Relaxed structures from a DFT study of interstitial Al at the Si core of the Lomer edge dislocation in SiC (F-43m)

They can include metastable forms and reference structures, such as a clean host or a free molecule. Learned potentials proposed many of the starting structures, and made any amorphous part.

The defect in the dipole's cell (AlC280Si280, charge +1), relaxed in r2SCAN:
561
Lattice="15.3561 -15.482 -1.5404 15.3562 15.482 1.5401 0 0 12.3218" pbc="T T T"
Si 15.291 -13.819 0.001
C 16.942 -12.719 0.003
C 13.899 -12.649 0
Si 15.731 -9.391 0.002
Si 18.803 -9.428 0.011
Si 12.726 -9.314 -0.001
Si 9.722 -9.202 -0.002
C 14.265 -8.259 -0.001
C 17.297 -8.297 0.006
C 20.408 -8.338 0.016
C 8.183 -8.184 -0.002
C 11.261 -8.199 -0.003
Si 9.725 -5.152 -0.005
Si 6.651 -5.145 -0.004
Si 12.744 -5.076 -0.003
Si 15.749 -5.002 0.003
Si 18.828 -4.95 0.006
Si 21.971 -4.885 0.006
Si 25.119 -4.89 0.004
C 8.19 -4.154 -0.009
C 11.204 -4.059 -0.005
C 5.187 -4.031 -0.005
C 14.189 -3.928 0.003
C 17.231 -3.869 0.003
C 20.35 -3.797 0.004
C 26.742 -3.799 0.002
C 23.547 -3.701 0.003
Si 7.043 -0.971 -0.008
Si 9.377 -1.023 -0.01
Si 4.145 -0.662 0.01
Si 12.287 -0.729 0.009
Si 1.096 -0.583 0.005
Si 15.3 -0.604 -0.003
Si 18.384 -0.524 -0.001
Si 28.714 -0.519 0.002
Si 21.563 -0.368 0
Si 25.53 -0.367 0.001
C 15.051 -14.905 1.542
Si 14.06 -11.561 1.54
Si 17.105 -11.627 1.543
C 18.742 -10.554 1.545
C 15.65 -10.485 1.541
C 12.667 -10.368 1.539
Si 8.183 -7.173 1.537
Si 11.266 -7.181 1.537
Si 14.284 -7.195 1.538
Si 17.323 -7.192 1.544
Si 20.428 -7.2 1.55
Si 23.542 -7.221 1.546
C 6.64 -6.158 1.536
C 9.729 -6.164 1.535
C 12.775 -6.118 1.536
C 15.791 -6.088 1.541
C 18.866 -6.074 1.546
C 21.99 -6.044 1.546
Si 8.188 -3.152 1.53
Si 5.255 -2.987 1.536
Si 11.137 -3.019 1.533
Si 14.073 -2.846 1.541
Si 17.117 -2.767 1.54
Si 20.27 -2.671 1.542
Si 26.824 -2.673 1.542
Si 23.548 -2.543 1.542
C 6.779 -2.008 1.524
C 9.615 -2.042 1.528
C 12.486 -1.792 1.542
C 3.918 -1.747 1.545
C 15.49 -1.685 1.539
C 18.578 -1.618 1.54
C 28.516 -1.616 1.542
C 21.782 -1.484 1.541
C 25.311 -1.484 1.541
Si 10.2 1.404 1.508
Si 6.202 1.454 1.548
Si 3.016 1.604 1.544
Si 13.362 1.578 1.531
Si 16.44 1.654 1.536
Si 19.45 1.756 1.539
Si 27.636 1.759 1.54
Si 22.255 2.086 1.539
Si 24.829 2.087 1.539
C 8.129 2.403 1.529
C 11.619 2.64 1.532
C 4.744 2.668 1.546
C 14.781 2.75 1.536
C 17.827 2.83 1.538
C 20.704 3.052 1.539
C 26.379 3.052 1.539
C 23.541 3.325 1.539
Si 9.735 5.914 1.535
Si 12.903 6.028 1.536
Si 15.989 6.087 1.539
Si 18.997 6.169 1.539
Si 22.001 6.281 1.539
C 8.177 7.097 1.546
C 11.288 7.103 1.538
C 14.416 7.17 1.539
C 17.458 7.225 1.54
C 20.462 7.285 1.539
Si 19 10.428 1.538
Si 12.902 10.524 1.542
Si 15.994 10.493 1.542
C 14.507 11.616 1.542
C 17.562 11.581 1.543
Si 6.586 5.965 1.56
Si 15.297 -13.819 3.082
C 16.95 -12.72 3.083
C 13.903 -12.649 3.081
Si 15.737 -9.394 3.079
Si 18.814 -9.437 3.082
Si 12.728 -9.315 3.078
Si 9.722 -9.202 3.078
C 20.424 -8.355 3.087
C 14.268 -8.262 3.077
C 17.306 -8.304 3.08
C 8.183 -8.184 3.077
C 11.262 -8.2 3.076
Si 9.721 -5.151 3.073
Si 6.648 -5.144 3.077
Si 12.74 -5.076 3.073
Si 15.745 -5 3.077
Si 18.825 -4.947 3.08
Si 21.971 -4.885 3.082
Si 25.119 -4.89 3.083
C 8.185 -4.154 3.073
C 11.2 -4.061 3.07
C 5.183 -4.032 3.079
C 14.183 -3.926 3.074
C 17.225 -3.866 3.078
C 20.348 -3.796 3.081
C 26.743 -3.8 3.082
C 23.547 -3.7 3.082
Si 7.041 -1.011 3.078
Si 9.346 -1.036 3.069
Si 4.162 -0.666 3.086
Si 12.229 -0.698 3.066
Si 1.108 -0.582 3.083
Si 15.277 -0.597 3.076
Si 18.374 -0.522 3.079
Si 28.72 -0.518 3.081
Si 21.56 -0.368 3.08
Si 25.532 -0.367 3.081
C 5.882 0.39 3.089
C 10.501 0.366 3.066
C 2.781 0.521 3.085
C 13.599 0.5 3.075
C 16.682 0.569 3.078
C 19.772 0.671 3.08
C 27.317 0.673 3.081
C 22.726 1.07 3.08
C 24.361 1.069 3.08
Si 8.172 3.566 3.088
Si 11.476 3.749 3.074
Si 4.885 3.769 3.088
Si 14.62 3.845 3.076
Si 17.666 3.919 3.079
Si 20.611 4.104 3.079
Si 26.47 4.104 3.079
Si 23.541 4.29 3.079
C 6.581 4.78 3.092
C 9.773 4.756 3.085
C 12.975 4.909 3.078
C 16.073 4.992 3.079
C 19.057 5.114 3.079
C 22.013 5.276 3.079
C 25.068 5.275 3.078
Si 11.287 8.258 3.082
Si 14.404 8.284 3.08
Si 17.447 8.295 3.079
Si 20.46 8.308 3.078
C 9.74 9.432 3.084
C 12.856 9.393 3.082
C 15.94 9.4 3.081
C 18.958 9.38 3.079
Si 14.622 12.719 3.083
Si 17.679 12.666 3.084
C 16.251 13.811 3.084
C 15.048 -14.906 4.622
Si 14.057 -11.56 4.62
Si 17.097 -11.626 4.623
C 15.646 -10.483 4.62
C 18.733 -10.549 4.623
C 12.665 -10.367 4.618
Si 8.182 -7.173 4.617
Si 11.265 -7.181 4.615
Si 14.284 -7.196 4.615
Si 17.322 -7.193 4.615
Si 20.42 -7.19 4.615
Si 23.539 -7.214 4.623
C 6.639 -6.158 4.618
C 9.727 -6.164 4.614
C 12.775 -6.12 4.611
C 15.792 -6.092 4.612
C 18.862 -6.07 4.615
C 21.987 -6.041 4.621
Si 8.187 -3.159 4.615
Si 5.254 -2.992 4.623
Si 11.136 -3.027 4.606
Si 14.075 -2.85 4.606
Si 17.119 -2.77 4.617
Si 20.271 -2.672 4.62
Si 26.825 -2.673 4.622
Si 23.548 -2.543 4.622
C 6.778 -2.018 4.627
C 9.618 -2.048 4.609
C 12.48 -1.792 4.594
C 3.922 -1.747 4.626
C 15.489 -1.687 4.614
C 18.577 -1.619 4.618
C 28.518 -1.615 4.622
C 21.782 -1.484 4.62
C 25.312 -1.484 4.621
Si 6.21 1.446 4.629
Si 10.175 1.422 4.605
Si 3.025 1.603 4.625
Si 13.357 1.581 4.614
Si 16.439 1.654 4.618
Si 19.45 1.757 4.619
Si 27.639 1.759 4.621
Si 22.256 2.086 4.62
Si 24.83 2.087 4.62
C 11.615 2.642 4.619
C 4.757 2.663 4.63
C 14.779 2.749 4.619
C 17.826 2.83 4.619
C 20.704 3.052 4.619
C 26.381 3.052 4.619
C 23.542 3.325 4.619
Si 6.61 5.939 4.63
Si 9.743 5.919 4.63
Si 12.907 6.031 4.619
Si 15.99 6.088 4.619
Si 18.998 6.17 4.619
Si 22.001 6.281 4.618
C 8.184 7.092 4.63
C 11.292 7.105 4.627
C 14.418 7.172 4.62
C 17.459 7.226 4.62
C 20.462 7.287 4.619
Si 18.999 10.428 4.62
Si 12.902 10.523 4.622
Si 15.994 10.494 4.622
C 14.507 11.616 4.622
C 17.562 11.582 4.623
C 8.17 2.393 4.655
C 20.392 -8.32 6.15
Si 12.747 -5.081 6.15
Si 15.753 -5.008 6.148
C 11.205 -4.066 6.146
C 14.197 -3.94 6.138
Si 9.365 -1.048 6.145
Si 12.293 -0.749 6.131
C 10.574 0.315 6.111
Si 15.282 -13.82 6.163
C 16.923 -12.717 6.164
C 13.893 -12.648 6.161
Si 15.727 -9.39 6.159
Si 18.793 -9.423 6.158
Si 12.724 -9.313 6.158
Si 9.721 -9.201 6.158
C 14.262 -8.258 6.157
C 17.292 -8.294 6.157
C 8.183 -8.183 6.158
C 11.26 -8.198 6.156
Si 9.724 -5.155 6.154
Si 6.65 -5.147 6.16
Si 18.829 -4.951 6.157
Si 21.97 -4.884 6.161
Si 25.118 -4.888 6.163
C 8.188 -4.157 6.159
C 5.188 -4.029 6.169
C 17.232 -3.871 6.155
C 20.35 -3.797 6.16
C 26.743 -3.799 6.162
C 23.546 -3.7 6.162
Si 7.05 -0.995 6.16
Si 4.156 -0.667 6.165
Si 1.104 -0.583 6.163
Si 15.303 -0.611 6.155
Si 18.384 -0.526 6.159
Si 28.718 -0.518 6.161
Si 21.564 -0.369 6.161
Si 25.532 -0.367 6.161
C 5.873 0.396 6.176
C 2.775 0.52 6.166
C 13.63 0.484 6.152
C 16.697 0.565 6.157
C 19.779 0.67 6.159
C 27.316 0.672 6.161
C 22.729 1.069 6.16
C 24.362 1.069 6.16
Si 8.152 3.551 6.209
Si 11.486 3.749 6.154
Si 4.867 3.775 6.167
Si 14.627 3.846 6.156
Si 17.67 3.92 6.159
Si 20.613 4.104 6.159
Si 26.469 4.104 6.159
Si 23.541 4.29 6.159
C 9.769 4.739 6.193
C 6.571 4.781 6.184
C 12.978 4.911 6.161
C 16.077 4.995 6.159
C 19.059 5.115 6.159
C 22.013 5.277 6.159
C 25.067 5.276 6.158
Si 11.288 8.263 6.165
Si 14.404 8.285 6.161
Si 17.448 8.296 6.161
Si 20.46 8.308 6.159
C 9.74 9.434 6.164
C 12.857 9.394 6.163
C 15.941 9.4 6.162
C 18.959 9.382 6.162
Si 14.623 12.719 6.162
Si 17.681 12.666 6.163
C 16.255 13.812 6.163
C 15.035 -14.908 7.703
Si 14.044 -11.56 7.702
Si 17.066 -11.622 7.705
C 15.625 -10.476 7.701
C 18.687 -10.527 7.703
C 12.657 -10.365 7.699
Si 8.184 -7.174 7.698
Si 11.267 -7.181 7.697
Si 14.283 -7.195 7.697
Si 17.317 -7.19 7.7
Si 20.416 -7.188 7.703
Si 23.532 -7.21 7.707
C 6.641 -6.161 7.7
C 9.731 -6.165 7.696
C 12.776 -6.116 7.694
C 15.789 -6.087 7.696
C 18.86 -6.07 7.701
C 21.983 -6.038 7.704
Si 8.198 -3.164 7.702
Si 5.262 -2.985 7.71
Si 11.165 -3.041 7.685
Si 14.113 -2.881 7.675
Si 17.135 -2.777 7.697
Si 20.277 -2.674 7.701
Si 26.824 -2.673 7.702
Si 23.549 -2.543 7.702
C 9.631 -2.057 7.684
C 6.804 -1.995 7.717
C 12.544 -1.846 7.652
C 3.925 -1.745 7.708
C 15.516 -1.7 7.694
C 18.591 -1.623 7.699
C 28.516 -1.616 7.702
C 21.787 -1.486 7.701
C 25.312 -1.485 7.702
Si 10.584 1.231 7.679
Si 6.101 1.474 7.713
Si 13.456 1.543 7.703
Si 2.987 1.605 7.707
Si 16.469 1.647 7.7
Si 19.461 1.755 7.7
Si 27.633 1.758 7.701
Si 22.259 2.086 7.7
Si 24.83 2.087 7.7
C 11.698 2.647 7.702
C 4.684 2.681 7.714
C 14.817 2.753 7.698
C 17.841 2.832 7.699
C 20.71 3.054 7.7
C 26.378 3.053 7.7
C 23.543 3.325 7.7
Si 9.73 5.928 7.716
Si 6.561 6.003 7.689
Si 12.901 6.032 7.703
Si 15.989 6.089 7.699
Si 18.998 6.17 7.699
Si 22.001 6.282 7.699
C 8.169 7.107 7.706
C 11.286 7.108 7.708
C 14.415 7.172 7.701
C 17.458 7.226 7.7
C 20.462 7.287 7.699
Si 19.001 10.428 7.705
Si 12.903 10.525 7.703
Si 15.995 10.494 7.702
C 14.508 11.617 7.702
C 17.564 11.582 7.703
C 7.92 2.437 7.846
Si 15.264 -13.817 9.244
C 16.882 -12.715 9.244
C 13.878 -12.648 9.242
Si 15.723 -9.389 9.242
Si 12.723 -9.313 9.24
Si 9.721 -9.201 9.239
C 14.26 -8.256 9.24
C 17.287 -8.291 9.244
C 8.183 -8.184 9.239
C 11.26 -8.197 9.238
Si 9.729 -5.156 9.237
Si 6.652 -5.149 9.241
Si 12.75 -5.079 9.236
Si 15.753 -5.005 9.239
Si 18.83 -4.951 9.244
Si 21.97 -4.884 9.246
Si 25.118 -4.888 9.245
C 8.193 -4.16 9.239
C 11.21 -4.062 9.234
C 5.189 -4.032 9.243
C 14.196 -3.931 9.235
C 17.235 -3.871 9.24
C 20.351 -3.797 9.243
C 26.742 -3.799 9.243
C 23.546 -3.7 9.244
Si 9.492 -1.071 9.226
Si 12.422 -0.822 9.198
Si 1.09 -0.585 9.244
Si 15.343 -0.617 9.239
Si 18.4 -0.528 9.24
Si 28.712 -0.519 9.242
Si 21.568 -0.369 9.241
Si 25.531 -0.367 9.242
C 10.84 0.16 9.15
C 2.749 0.521 9.248
C 13.709 0.463 9.238
C 16.731 0.56 9.238
C 19.793 0.669 9.24
C 27.309 0.671 9.241
C 22.731 1.069 9.24
C 24.362 1.07 9.241
Si 14.632 3.843 9.242
Si 17.673 3.919 9.24
Si 20.614 4.104 9.24
Si 26.464 4.105 9.24
Si 23.54 4.29 9.24
C 6.445 4.918 9.234
C 12.967 4.911 9.24
C 16.077 4.996 9.239
C 19.06 5.116 9.24
C 22.013 5.278 9.239
C 25.065 5.278 9.239
Si 11.286 8.265 9.246
Si 14.403 8.285 9.242
Si 17.447 8.295 9.241
Si 20.46 8.306 9.24
C 9.737 9.436 9.245
C 12.856 9.396 9.243
C 15.941 9.4 9.242
C 18.957 9.379 9.242
Si 14.622 12.719 9.242
Si 17.68 12.664 9.244
C 16.253 13.811 9.243
Si 18.786 -9.421 9.25
C 20.387 -8.319 9.255
Si 7 -0.987 9.254
Si 4.122 -0.672 9.254
C 5.834 0.421 9.268
Si 11.481 3.729 9.262
Si 4.794 3.799 9.254
Si 7.928 3.773 9.284
C 9.712 4.752 9.264
Al 8.447 1.361 9.623
Si 10.551 1.213 10.704
C 15.038 -14.907 10.783
Si 14.049 -11.56 10.781
Si 17.078 -11.623 10.785
C 15.633 -10.478 10.784
C 18.705 -10.534 10.793
C 12.66 -10.366 10.78
Si 8.185 -7.174 10.779
Si 11.268 -7.181 10.779
Si 14.283 -7.194 10.781
Si 17.318 -7.189 10.787
Si 20.417 -7.188 10.796
Si 23.534 -7.212 10.79
C 6.641 -6.161 10.78
C 9.731 -6.165 10.778
C 12.776 -6.116 10.779
C 15.789 -6.086 10.783
C 18.86 -6.069 10.789
C 21.984 -6.039 10.788
Si 8.2 -3.157 10.774
Si 5.259 -2.986 10.78
Si 11.161 -3.03 10.776
Si 14.1 -2.864 10.784
Si 17.132 -2.775 10.783
Si 20.276 -2.674 10.784
Si 26.823 -2.673 10.783
Si 23.548 -2.543 10.784
C 6.8 -1.999 10.775
C 9.632 -2.044 10.773
C 12.524 -1.816 10.783
C 3.92 -1.748 10.79
C 15.515 -1.698 10.781
C 18.59 -1.623 10.782
C 28.515 -1.616 10.783
C 21.787 -1.486 10.782
C 25.311 -1.485 10.783
Si 2.941 1.615 10.791
Si 5.988 1.551 10.824
Si 13.442 1.565 10.777
Si 16.47 1.65 10.778
Si 19.462 1.756 10.78
Si 27.626 1.759 10.782
Si 22.258 2.086 10.78
Si 24.827 2.087 10.781
C 7.563 2.634 10.768
C 11.759 2.615 10.773
C 4.564 2.695 10.794
C 14.832 2.747 10.776
C 17.846 2.831 10.78
C 20.71 3.054 10.78
C 26.372 3.054 10.78
C 23.541 3.326 10.78
Si 9.726 5.931 10.794
Si 6.553 6.004 10.81
Si 12.899 6.032 10.782
Si 15.989 6.088 10.781
Si 18.997 6.17 10.781
Si 22.001 6.281 10.78
C 8.163 7.109 10.791
C 11.285 7.11 10.784
C 14.415 7.171 10.781
C 17.458 7.225 10.781
C 20.462 7.286 10.78
Si 19 10.426 10.782
Si 12.903 10.525 10.783
Si 15.994 10.493 10.783
C 14.508 11.617 10.783
C 17.564 11.582 10.784
C 10.631 0.294 12.334
C 5.841 0.405 12.325
C 2.756 0.518 12.326
C 13.643 0.485 12.317
C 16.702 0.565 12.319
C 19.781 0.67 12.321
C 27.31 0.671 12.322
C 22.728 1.07 12.321
C 24.36 1.069 12.321
Si 8.043 3.588 12.322
Si 11.482 3.727 12.307
Si 4.827 3.793 12.337
Si 14.627 3.842 12.317
Si 17.67 3.919 12.32
Si 20.613 4.104 12.32
Si 26.466 4.104 12.32
Si 23.54 4.29 12.32
C 9.743 4.731 12.302
C 6.517 4.837 12.35
C 12.973 4.907 12.316
C 16.076 4.994 12.32
C 19.059 5.115 12.321
C 22.013 5.277 12.32
C 25.065 5.277 12.32
Si 11.287 8.264 12.324
Si 14.403 8.285 12.322
Si 17.446 8.294 12.322
Si 20.46 8.306 12.321
C 9.738 9.435 12.326
C 12.857 9.396 12.323
C 15.94 9.4 12.322
C 18.957 9.379 12.321
Si 14.621 12.719 12.324
Si 17.678 12.663 12.326
C 16.25 13.811 12.325
